Simulation summary

With r2SCAN, we obtain for VNb2LaO6 [Amm2, orthorhombic] a formation energy of -2.96 eV/atom.

With r2SCAN, we obtain for MnNa6O4 [P63mc, hexagonal] a density of 2.89 g/cm³, an energy above competing phases of 34 meV/atom and a cohesive energy of 3.39 eV/atom.

With r2SCAN+U+rVV10, we obtain for Bi2MnGaO6 [Cm] a formation energy of -1.70 eV/atom.

Calculations on Au2GdCaGe2 [P3m1, trigonal] with r2SCAN yield a shear modulus of 35 GPa and a Young's modulus of 90 GPa.

Calculations on LiCuO2 [R-3m] with HSE06 yield a magnetic moment of 0.00 μB/atom.

With r2SCAN, we obtain for RhLi7 [Pmna, orthorhombic] a calculated band gap of 0.00 eV.

With r2SCAN, we obtain for colquiriite-type FeCaLiF6 a density of 3.25 g/cm³, an energy above competing phases of -8 meV/atom and a cohesive energy of 4.80 eV/atom.

Calculations on CoK2O3 [C2/m, monoclinic] with r2SCAN+U yield a volume of 17.0 Å³/atom.

With r2SCAN, we obtain for AlB4O6N [P-6, hexagonal] a magnetic moment of 0.00 μB/atom.

Calculations on LuRbTe2 [R-3m, rhombohedral] with PBE yield a density of 5.81 g/cm³, an energy above competing phases of -93 meV/atom and a cohesive energy of 3.77 eV/atom.

With r2SCAN+U, we obtain for ReWK2O6 [Fm-3m, cubic] a largest atomic moment of 0.87 μB, a magnetisation of 0.00 T, a size of the spin polarisation at Fermi level of 0.0 % and a lead of parallel spins over the best other order of -165 meV per magnetic atom.

With r2SCAN, we obtain for Al2Ca3Si2B12 [I4/mmm, tetragonal] a magnetic moment of 0.00 μB/atom.